Computed values

1. ZrNi2Si2 (I4/mmm, #139), B interstitial: r²SCAN B binding energy (one added atom) -1.82 eV, lattice volume expansion due to a single boron interstitial 8.1 Å³, difference in total cell magnetic moment (with minus without one interstitial B atom) 0.00 μ_B
2. Ti5Ge4 (Pnma, #62), B interstitial: r²SCAN B binding energy (one added atom) -1.06 eV, lattice volume expansion due to a single boron interstitial 8.3 Å³, difference in total cell magnetic moment (with minus without one interstitial B atom) 0.00 μ_B